Simulation summary

* clean Si(100)-p(2×2) buckled-dimer surface after addition of 3.4 H atoms per nm², recoil ejection of H from the surface, outermost H coordinated to 1 Si of the surface, one run after a 3.7 eV kick straight out along the normal, lateral cell area 1.18 nm², 0 K: r2SCAN molecular dynamics pull-back force on H at 2.14 fs 2.89 eV/Å, pull-back force on H at 4.94 fs 2.37 eV/Å, pull-back force on H at 9.13 fs 0.80 eV/Å, pull-back force on H at 15.1 fs 0.34 eV/Å
* H-terminated Si0.5Ge0.5(100)-(2×1) (one H per dimer atom) after addition of 3.3 HF per nm², recoil ejection of H from the surface, one trajectory with 3.356 eV imparted along the outward normal to H lying 1.79 Å below the uppermost atom and held to the surface by 1 H-Ge bond, 1.22 nm² surface cell at 0 K: r2SCAN molecular dynamics pull-back force on H at 2.25 fs 2.78 eV/Å, pull-back force on H at 5.28 fs 2.23 eV/Å, pull-back force on H at 9.82 fs 0.68 eV/Å, pull-back force on H at 16.24 fs 0.27 eV/Å, pull-back force on H at 24.46 fs 0.10 eV/Å